Computed values

We ran rev-vdW-DF2 on a bilayer of α-In2Se3 (fourfold side down) on α-In2Se3 (fourfold side up) sliding from AcBbA BcCaB to AcBbA CaAbC stacking (under a vertical pressure of 1 GPa, sites lettered from the bottom, anions in capitals) (remark: not checked against measurements) and found that its 2D elastic constant C11 of one layer is 66.2 N/m and its 2D elastic constant C12 of one layer is 25.6 N/m.